DyFeAs₃ in No. 12; PBE; unit-cell parameter a: 11.07 angstrom; lattice parameter b: 4.230 angstrom; c: 8.438 angstrom; lattice angle β of the conventional cell: 108.0 deg